Computed values

When PtGaSi (Pnma) is calculated with DFT (PBE), the volume is 17 Å3/atom.
We ran r²SCAN+rVV10 on AlO(NO3) (P2_1/m) and found that its volume is 12 Å3/atom.